According to DFT (r2SCAN), CuMnGaS3 (space group Cm) has a maximum local magnetic moment of 4.11 μ_B, a volume magnetization μ<sub>0M</sub> of 0.00 T and an energetic preference for ferromagnetism over the lowest-lying alternative ordering of -65 meV per magnetic atom.